Simulation summary

| crystal | case | theory | result |
|---|---|---|---|
| strontium and niobium co-doped o-Hf$_{0.5}$Zr$_{0.5}$O$_2$ (Pbcn), dopant contents 6.25% Sr and 12.5% Nb of cation sites | stress-free, Hf$_{13}$Zr$_{13}$Nb$_4$Sr$_2$O$_{64}$ SQS supercell, one configuration | r2SCAN+rVV10 | average Bader charge of Nb 2.88 e; average Bader charge of Hf 2.73 e; average Bader charge of Zr 2.69 e; average Bader charge of Sr 1.61 e; average Bader charge of O -1.33 e |
| polar Pca2₁ phase of HfO$_2$ with 6.25 cat.% Mg and 12.5 cat.% Nb | stress-free, Hf$_{26}$Nb$_4$Mg$_2$O$_{64}$ SQS supercell, one configuration | r2SCAN+rVV10 | average Bader charge of Nb 2.88 e; average Bader charge of Hf 2.73 e; average Bader charge of Mg 1.78 e; average Bader charge of O -1.34 e |